At the DFT-r2SCAN level, Y$_{6}$C$_{3}$Te$_{2}$ (R$\bar{3}$m, No. 166) shows a formation energy from the elements of -0.89 eV atom⁻¹.